{"compound": "orthorhombic CuTaNbSb₃", "space_group": "No. 24", "method": "r²SCAN", "mean distance from Ta to its 9 nearest neighbours [Å]": 2.879}